DFT results

Q: What does r²SCAN give for TaMgLaSrO₆ in Pc?
A: The electron polaron mass is 6.8 m₀.

Q: What does r²SCAN give for Li₁₀B₁₄O₂₅Cl₂ in F23?
A: The electron polaron mass is 6.6 m₀.